compound	space group	case	functional	result
monoclinic K2NaGaI4	P2/m	-	HSE06 hybrid DFT	unit-cell edge length a 8.411 angstrom; cell length b 4.844 angstrom; lattice constant c 8.429 angstrom
Be2HgZn3S6	C2	(100) surface, 11.1 Å film	DFT (PBEsol)	E_surf 0.57 J m-2
tetragonal Ba4PBiO(100) surface	I4mm	10.2 Å film	HISS+SOC	E_vac − E_VBM 1.98 eV
hexagonal ScAu5	P-62m	Cd_Au center (next to 10 Au and 2 Sc), 1 in 30	DFT (PBEsol)	near-Fermi-level density of states (DOS, window half-width ≈ 0.4 eV) 0.493 states/eV per atom